First-principles data

RP Sr3Ti2O7, (001) film at +2% biaxial strain, space group Fmm2 / r2SCAN+rVV10 (remark: not checked against measurements; functionals give different space groups) / O weight at the valence band maximum (VBM) 0.98 / relative contribution of Ti orbitals to the CB edge 0.91 / relative contribution of O orbitals to the CB edge 0.06
gallium zinc oxide (amorphous, 2 Ga per 1 Zn), O atom (bonded to 2 Ga and 2 Zn at 1.90 to 2.09 Å), defect-free, quenched sample 1 / HSE06 on r2SCAN geometries (remark: such values missed their lab check; a learned potential made the glass) / C_Q(¹⁷O) 3.09 MHz
gaseous AuF⁺, doublet, cation of: gold monofluoride / ωB97X-D3(BJ) / d(Au–F) 1.893 angstrom
diamond cubic Si (Fd-3m), Tc on Si's site, charge 0, spin 1/2, about D2d symmetry, nucleus: Si with 4 Si at 2.36 Å, 7.69 Å from the atom with the most spin, mean of 4 alike / PBEsol on HSE06 geometries (remark: another electronic state than HSE06's; not a gapped ground state in this method; the isotropic part lacks core polarization) / isotropic part of the ²⁹Si hyperfine tensor 0.15 MHz / anisotropic HF interaction constant b for ²⁹Si (defined by A∥ = a + 2b) 0.23 MHz
amorphous AlN, one He atom / r2SCAN on r2SCAN+rVV10 geometries (remark: not checked against measurements; a learned potential made the glass) / median lowest-site insertion energy E_ins (5 cells, free-gas reference, negative = bound) 0.60 eV
clean Ru(0001), reaction Hf(OtBu)4 → C16H35HfO4* + H* (by C-H scission; Hf(OtBu)4 = tetrakis(tert-butoxo)hafnium) at a full inhibitor layer of butanal (bound by butanal → C4H7O* + ½ H2; 3.8 per nm²), 1.57 nm² cell, gas at 10 Pa / transition-state theory on rev-vdW-DF2//r2SCAN+rVV10 (remark: not checked against measurements; assumes that the H is carried off; the inhibitors move aside, over an unknown barrier; with estimated vibrations) / lg(r_net / s⁻¹) per site, competing pathways excluded, T = 150 °C -15.4 / lg(r_net / s⁻¹) per site, competing pathways excluded, T = 250 °C -13.5 / lg(r_net / s⁻¹) per site, competing pathways excluded, T = 350 °C -12.3
amorphous In-Ga-Zn oxide (In:Ga:Zn = 4:2:3), In atom (bonded to 6 O at 2.13 to 2.28 Å), defect-free, quenched sample 1 / r2SCAN with semicore states (remark: such values missed their lab check, which had only other elements; a learned potential made the glass) / ¹¹⁵In nuclear quadrupole coupling constant (C_Q) -128 MHz
dihafnium silicide (I4/mcm), r2SCAN structure / PBEsol + Boltzmann transport with a constant mean free path (remark: the same calculation in r2SCAN missed its lab check; a component's sign depends on the scattering that is assumed; so anisotropic that a polycrystal's value can lie far from the mean) / ordinary RH (B ∥ a, B → 0, 295 K) 0.001 ×10⁻¹⁰ m³/C / 295 K low-field ordinary Hall coefficient (B along c, electrons negative, holes positive) 13.0 ×10⁻¹⁰ m³/C / directionally averaged low-field Hall coefficient R0 at T = 295 K 4.34 ×10⁻¹⁰ m³/C
InGaZnO4 with an amorphous structure, Zn atom (bonded to 4 O; 3.93 Å from the defect) at an O vacancy holding one H (charge +1; as H on metal; the missing O was bonded to 1 Ga and 3 Zn; nearest metals Zn at 1.8 Å, Zn at 1.9 Å, Zn at 2.6 Å, Ga at 3.0 Å and In at 3.4 Å) / HSE06 on r2SCAN geometries (remark: such values missed their lab check; a learned potential made the glass) / ⁶⁷Zn quadrupole coupling constant (C_Q) -13.2 MHz
Au adatom defect in free-standing monolayer SnO / r2SCAN+rVV10 (remark: such values missed their lab check) / transition level ε(0/−) measured from the VBM 1.69 eV / transition level ε(0/−) measured down from the CBM 1.73 eV / ε(0/-1) vs. vacuum -4.17 eV / transition level ε(−/2−) measured from the VBM 4.10 eV / transition level ε(−/2−) measured down from the CBM -0.69 eV / ε(-1/-2) vs. vacuum -1.75 eV
the reaction Al(C2H5)3* + TiF4* → Al(C2H5)3F* + TiF3* on Al-terminated γ-TiAl(110) / harmonic transition-state theory on r2SCAN+rVV10//rev-vdW-DF2 (remark: the same calculation in rev-vdW-DF2 missed its lab check on barriers; only an estimate, as no saddle converged; the slab's lower magnetic state isn't used) / log10 of the forward rate constant in s⁻¹ at 200 °C, per site at unit coverages 2.6 / log10 of the forward rate constant in s⁻¹ at 300 °C, per site at unit coverages 4.4 / log10 of the forward rate constant in s⁻¹ at 400 °C, per site at unit coverages 5.7
otherwise H-passivated 4H-SiC(0001), reaction SiH3* → SiH2* + H* (decomposition of an adsorbed fragment; the group's H moves to a surface Si atom that is two bonds from its site) at two neighbouring top atoms (Si-SiH3 and bare Si), 0.98 nm² cell / RPBE//r2SCAN+rVV10 (remark: r2SCAN+rVV10 missed its lab check on barriers) / activation energy Ea 0.43 eV / reverse barrier 0.46 eV
substitutional Mo on the Ti site in amorphous Ti42C17N41, mean over sites / DFT (r2SCAN) (remark: a learned potential made the glass) / electrons lost by Mo according to Bader charge analysis 1.58 e / VB(Mo) 11.9 Å³ / local moment on the Mo atom 0.0 Bohr magnetons / nearest-neighbour distance from Mo 2.00 angstrom
Ta2Si (I4/mcm), averaged over orientations, single crystal with fully diffuse surfaces / PBEsol + a Boltzmann size-effect model (remark: not checked against measurements; its bulk resistivity comes from a calculation that missed its lab check) / film resistivity ρ at t = 5 nm, T = 295 K 56.0 uOhm cm / film resistivity ρ at t = 10 nm, T = 295 K 46.9 uOhm cm / film resistivity ρ at t = 20 nm, T = 295 K 42.3 uOhm cm / film resistivity ρ at t = 50 nm, T = 295 K 39.7 uOhm cm
α-cristobalite SiO2(101) slab with single (Q3) silanols at a coverage of 4.9 nm⁻², Mo atom (in Cl3MoO; bonded to O and 3 Cl, and to O of the surface) of the adsorbed product of the step O-H* + MoOCl4 → O-MoOCl3* + HCl, coverage 0.61 per nm² / r2SCAN on r2SCAN+rVV10 geometries (remark: the product may have lower forms; less sure, as electrons probably drifted into a level that the hole pulls down) / final-state Bader charge of Mo, including the core-hole charge 2.16 e / adsorbate Bader electron gain in the core-hole state (overstates charge transfer) 0.41
gallium phosphide (F-43m), substitutional Be on the Ga site at a perfect screw dislocation, Burgers vector 1/2⟨110⟩, line along ⟨110⟩, core structure: glide set, reconstructed with a double period, one defect per 15.4 Å of line / DFT (r2SCAN) / Be nearest-neighbour distance at the dislocation core (q = -1) 2.14 angstrom / Löwdin charge on Be at the dislocation core in charge state -1 1.38 e / distance r from the core center, most stable site, charge state -1 2.7 angstrom / percentage excess in Voronoi volume, in the pristine core, at its preferred site in charge state -1 -0.3 %